First-principles data

HSE predicts that Mg₃Ga₄O₉ (C2/m) has a theoretical smallest direct gap of 3.94 eV and a theoretical fundamental gap including spin–orbit effects of 3.94 eV. a search for surface states (r²SCAN+rVV10) gives Ag₂BeSiSe₂S₂ (C2) (remark: a learned potential puts a cut that couldn't be used 0.13 J/m² lower) a theoretical surface E_g with a semi-local functional of 2.02 eV.